| crystal | space group | system | theory | remark | result |
|---|---|---|---|---|---|
| SrAg2SnSe2S2 | C2 | holes | HSE06 + spin-orbit coupling | - | Seebeck coefficient at 600 K and a carrier concentration of 1e+18 cm⁻³ 472 μV K⁻¹; Seebeck coefficient at 600 K and a carrier concentration of 1e+19 cm⁻³ 277 μV K⁻¹; Seebeck coefficient at 600 K and a carrier concentration of 1e+20 cm⁻³ 110 μV K⁻¹ |
| intermetallic LaZnSn | #194 | conduction-band electrons | HSE06 + spin-orbit coupling | - | Seebeck coefficient at 600 K and a carrier concentration of 1e+18 cm⁻³ -30 μV K⁻¹; Seebeck coefficient at 600 K and a carrier concentration of 1e+19 cm⁻³ -30 μV K⁻¹; Seebeck coefficient at 600 K and a carrier concentration of 1e+20 cm⁻³ -30 μV K⁻¹; Seebeck coefficient at 600 K and a carrier concentration of 1e+21 cm⁻³ -25 μV K⁻¹ |
| lutetium zirconium oxide (Lu2Zr2O7) | #12 | conduction-band electrons | HSE06 + spin-orbit coupling | - | Seebeck coefficient at 600 K and a carrier concentration of 1e+18 cm⁻³ -492 μV K⁻¹; Seebeck coefficient at 600 K and a carrier concentration of 1e+19 cm⁻³ -297 μV K⁻¹; Seebeck coefficient at 600 K and a carrier concentration of 1e+20 cm⁻³ -123 μV K⁻¹ |
| Ca6HfS8 | Fm-3m | holes | HSE06 + spin-orbit coupling | - | Seebeck coefficient at 600 K and a carrier concentration of 1e+18 cm⁻³ 671 μV K⁻¹; Seebeck coefficient at 600 K and a carrier concentration of 1e+19 cm⁻³ 474 μV K⁻¹; Seebeck coefficient at 600 K and a carrier concentration of 1e+20 cm⁻³ 281 μV K⁻¹; Seebeck coefficient at 600 K and a carrier concentration of 1e+21 cm⁻³ 124 μV K⁻¹ |
| zirconium nickel aluminum antimonide (Zr2Ni2AlSb) | #122 | free holes | HSE06 + spin-orbit coupling | - | Seebeck coefficient at 600 K and a carrier concentration of 1e+18 cm⁻³ 548 μV K⁻¹; Seebeck coefficient at 600 K and a carrier concentration of 1e+19 cm⁻³ 572 μV K⁻¹; Seebeck coefficient at 600 K and a carrier concentration of 1e+20 cm⁻³ 378 μV K⁻¹; Seebeck coefficient at 600 K and a carrier concentration of 1e+21 cm⁻³ 188 μV K⁻¹ |
| MgTiN2 | Pnma | electrons | r2SCAN + spin-orbit coupling | The undoped crystal's own electrons and holes change the coefficient by 10 μV/K or more up to 10¹⁸ per cm³ at 900 K, and the second set's often at heavier doping and lower temperature too. Those values hang on the gap, and on giving electrons and holes the same relaxation time. r2SCAN usually makes a gap too narrow. HSE06 gives these bands a gap of 1.65 eV | Seebeck coefficient at 600 K and a carrier concentration of 1e+18 cm⁻³ -593 μV K⁻¹; Seebeck coefficient at 600 K and a carrier concentration of 1e+19 cm⁻³ -396 μV K⁻¹; Seebeck coefficient at 600 K and a carrier concentration of 1e+20 cm⁻³ -205 μV K⁻¹; Seebeck coefficient at 600 K and a carrier concentration of 1e+21 cm⁻³ -65 μV K⁻¹ |
| barium calcium tantalum nitride (BaCaTaN3) | #63 | conduction-band electrons | r2SCAN + spin-orbit coupling | - | Seebeck coefficient at 600 K and a carrier concentration of 1e+18 cm⁻³ -586 μV K⁻¹; Seebeck coefficient at 600 K and a carrier concentration of 1e+19 cm⁻³ -389 μV K⁻¹; Seebeck coefficient at 600 K and a carrier concentration of 1e+20 cm⁻³ -203 μV K⁻¹; Seebeck coefficient at 600 K and a carrier concentration of 1e+21 cm⁻³ -71 μV K⁻¹ |
| cubic cadmium indium sulfide | - | conduction-band electrons | r2SCAN + spin-orbit coupling | - | Seebeck coefficient at 600 K and a carrier concentration of 1e+18 cm⁻³ -337 μV K⁻¹; Seebeck coefficient at 600 K and a carrier concentration of 1e+19 cm⁻³ -157 μV K⁻¹; Seebeck coefficient at 600 K and a carrier concentration of 1e+20 cm⁻³ -54 μV K⁻¹ |